ZrNi4B (zirconium nickel boride) (#191) / DFT (r2SCAN) / resistivity times mean free path along worst axis: 16.3 ×10⁻¹⁶ Ω m²
C8H12N2O2 (#14) / r2SCAN+rVV10 / electrons per atom (filled shells, N 2p): 2.5 / band centre from the valence band top (filled shells, N 2p): -7.30 eV
Y6CuTe5 (yttrium copper telluride) (#12) / r2SCAN+rVV10 / formation energy: -1.4 eV/atom
InAsS4 (I-4) / r2SCAN+rVV10 / electrons per atom (filled shells, In 5s): 1.0 / band centre from the valence band top (filled shells, In 5s): -6.10 eV / electrons per atom (filled shells, In 5p): 1.5 / electrons per atom (filled shells, As 4s): 1.4 / band centre from the valence band top (filled shells, As 4s): -12.74 eV / electrons per atom (filled shells, As 4p): 2.7
KAg2CuCl6 (potassium silver copper chloride) (#1) / r2SCAN+rVV10 / net magnetic moment: 0.1 μB/atom
C14H7NaO8 (#2) / r2SCAN+rVV10 shifted to the HSE06 gap / onset of direct absorption at 1 per μm: 2.95 eV / calculated onset above band gap: 0.24 eV / onset of direct absorption at 10 per μm: 3.02 eV / direct absorption at 589 nm: 0.00 per μm / efficiency of an ideal solar cell 0.5 μm thick by direct absorption: 5.6 %
BaNi2S4 (P21/m) / r2SCAN + SOC / valence spin splitting: 0.00 meV / valence spin splitting coefficient α: 0.00 eV Å / conduction spin splitting: 0.00 meV / conduction spin splitting coefficient α: 0.00 eV Å
K5NaO2Se (#123) / r2SCAN+rVV10 shifted to the HSE06 gap / refractive index at 589 nm (across c): 2.03 / refractive index at 589 nm (along c): 2.01